Formula & Symmetry & Method & Remark & Highest zone-center phonon [cm⁻¹] \\
\hline
ordered MnSi0.5Ge0.5 & P21, No. 4 & DFT (r2SCAN) & doubtful; without LO-TO splitting & 410 \\